DFT results

| crystal | system | theory | result |
|---|---|---|---|
| gaseous W(SiBrCl2)Br4 | - | ωB97M-V//ωB97X-D3(BJ) | ground-state spin multiplicity 2 |
| gaseous VCl3(NEt2)⁻ | anion of: trichloro(diethylamido)vanadium | ωB97M-V//ωB97X-D3(BJ) | spin multiplicity of the ground state 3 |